DFT results

PBEsol gives Ge diffusion along the Σ5 (310)[001] symmetric tilt grain boundary in bcc Mo (remark: the same calculation in r2SCAN missed its lab check) a germanium interstitial or interstitialcy migration barrier in the [001] direction of 1.13 eV and a germanium interstitial or interstitialcy migration barrier in the [1-30] direction of 1.13 eV.